Q: What does PBEsol ΔSCF on r²SCAN+rVV10 geometries give for a surface Hf atom (bonded to 6 O; 0.8 Å below the adsorbate-free surface's top heavy atom) beside intact adsorbed CHF3 on clean (001)-oriented monoclinic HfO<sub>2</sub> surface (0.95 nm⁻² coverage) (remark: its lab check passed, but had no case like this; the surface is metastable, as it has a lower form; its calibration, in a metal, may not carry over; a bond of the surface opens; less sure for a transition metal in a compound)?
A: The core-level Hf 4f7/2 binding energy (from the vacuum level of the adsorbate-free surface, calibrated to one measured line) is 21.59 eV.